{"formula": "ZrO2:(Ca,Ta) in the polar Pca2₁ phase, on 6.25% and 12.5% of cation sites respectively", "case": "zero external stress, single Zr26Ta4Ca2O64 SQS cell, lowest-lying free (unconstrained) switching path found, 32-f.u. cell", "xc": "PBEsol", "remark": "not checked against measurements", "polarisation switching barrier [meV per formula unit]": 24.2}
{"formula": "monoclinic HfO2", "sg": "P21/c", "case": "Sc on Hf's site next to interstitial H, charge -1, spin 1/2, about C1 symmetry, nucleus: Hf with 7 O at 2.08 to 2.24 Å, 3.34 Å from the atom with the most spin", "xc": "r²SCAN on HSE06 geometries", "remark": "this charge is never the stable one", "site spin magnetisation (Voronoi-cell integration) [electrons]": 0.110}
{"formula": "breakdown of MoO(OH)I2 already adsorbed on molybdenum (111) into MoOI2* and OH*", "xc": "harmonic transition-state theory on rev-vdW-DF2", "remark": "this method missed its lab check on barriers; a bond is so stretched that an adsorbate may be little more than its pieces", "log10 of the reverse rate coefficient in s⁻¹ per surface site at 300 °C, for unit coverages of the reacting species": 11.3}
{"formula": "amorphous oxide with a metal composition of In:Ga:Zn = 5:1:6", "case": "Ga atom (bonded to 4 O; 3.86 Å from the defect) at interstitial H (charge +1; as a hydroxyl; nearest metals Zn at 2.4 Å, Ga at 2.5 Å, In at 2.7 Å, In at 2.7 Å and In at 3.0 Å)", "xc": "HSE06 on r²SCAN geometries", "remark": "such values missed their lab check; a learned potential made the glass; includes a lasting rearrangement of the glass", "⁷¹Ga C_Q [MHz]": 20.9}
{"formula": "gaseous Ni(Me-amd)I", "case": "Me-amd: N,N'-dimethylacetamidinate", "xc": "r²SCAN-D4//ωB97X-D3(BJ)", "remark": "the singlet is spin-contaminated, so the true gap may be twice this", "relative energy of the singlet (triplet taken as zero) [kJ/mol]": 32.6}
{"formula": "amorphous Si3N4 surface with 4.3 F/nm² and 4.3 NH/nm²", "case": "etch step (*N)3SiF + Cl(g) → (*N)2SiClF + *N• (Cl• breaking the Si-N back bond, from the Si side), one Si whose initial neighbour distances are F 1.58, N 1.73, N 1.77, N 1.80 Å, with the 1.80 Å bond the one that breaks, in a 1.16 nm² cell", "xc": "HSE06-D3(BJ)//r²SCAN+rVV10", "remark": "not checked against measurements; its edge-sharing tetrahedra may be unusually reactive; one patch of a glass that a learned potential made; one site of one small amorphous model; the surface is metastable, as it has a lower form; without the halogen atom's spin-orbit coupling", "product energy minus the sum of the isolated reactant energies [eV]": -1.22}
{"formula": "clean anatase TiO2(101) surface", "case": "ordered monolayer of the phosphonic acid C12H24F3O3P (R-PO(OH)2 → RPO3H* + H*, R = 12,12,12-trifluorododecyl, H* on a surface anion), 1-molecule cell, 2.58 molecules/nm²", "xc": "r²SCAN+rVV10 on rev-vdW-DF2 geometries", "remark": "this kind of calculation missed its lab check; such changes were mostly too negative", "work function shift relative to the uncoated surface, from the vacuum potential step in the absence of band bending [eV]": -1.11}
{"formula": "reaction Ru(Me-amd)2(CO)2* + O* → Ru(Me-amd)2(CO)* + CO2* on Ru(10-15) precovered with 5.9 O per nm²", "case": "1.69 nm² cell, Me-amd: N,N'-dimethylacetamidinate", "xc": "r²SCAN+rVV10//rev-vdW-DF2", "remark": "the same calculation in rev-vdW-DF2 missed its lab check on clean surfaces' barriers; the layer rearranges into a higher form than its reference, and a lower one may exist; the search may have missed a lower arrangement of the layer; the barrier may be too low, as DFT didn't follow the whole path; DFT didn't follow the whole path", "barrier height from the separately adsorbed reactants [eV]": 1.70}
{"formula": "m-phase HfO2(001) on an amorphous SiO2 layer", "case": "O atom (bonded to 1 Si at 1.60 Å and 2 Hf at 2.24 to 2.27 Å; 3.6 Å from the defect's centre; at the interface) at interstitial H (charge +1; 3.3 Å into the amorphous SiO2 from the interface) in a stack", "xc": "r²SCAN ΔSCF on HSE06 geometries", "remark": "atoms' shifts narrowly missed their lab check; one small model of the interface", "O 1s core-level shift (CLS) referenced to the same atom in the defect-free cell [eV]": 0.83}
{"formula": "(SH + H)/Ge(100)-(2×1) (one pair per dimer, all SH on one side of the row)", "case": "W atom (in F5W; bonded to 5 F, and to S of the surface) of the adsorbed product of the step S-H* + WF6 → S-WF5* + HF, at a coverage of 0.78/nm²", "xc": "r²SCAN+rVV10", "remark": "the product may have lower forms", "d_min(W–F) [Å]": 1.84, "length of the longest tungsten–fluorine bond [Å]": 1.89, "W–S(surf) bond length [Å]": 2.28, "vertical distance above the highest heavy atom of the adsorbate-free surface [Å]": 0.7}
{"formula": "diffusion of the pair of substitutional Ag and a vacancy on Ru sites along the Σ5 (310)[001] symmetric tilt grain boundary in CsCl-type RuAl", "xc": "r2SCAN", "remark": "not checked against measurements; a path might leave an antisite behind", "migration barrier along [1-30] [eV]": 4.25, "lowest-direction migration energy relative to bulk [eV]": 0.19, "migration barrier in the easiest direction minus the bulk's, plus the segregation energy [eV]": -0.83}
{"formula": "gaseous Sc(OAc)3", "case": "name: tris(acetato)scandium", "xc": "G0W0@ωB97X-D3(BJ)//ωB97X-D3(BJ)", "remark": "not checked against measurements", "binding energy of occupied level 7 counted down from the HOMO, degenerate levels counted once [eV]": 16.1, "binding energy of occupied level 8 counted down from the HOMO, degenerate levels counted once [eV]": 16.2, "binding energy of occupied level 9 counted down from the HOMO, degenerate levels counted once [eV]": 16.4, "binding energy of occupied level 10 counted down from the HOMO, degenerate levels counted once [eV]": 16.6, "binding energy of occupied level 11 counted down from the HOMO, degenerate levels counted once [eV]": 18.5, "binding energy of occupied level 12 counted down from the HOMO, degenerate levels counted once [eV]": 24.4}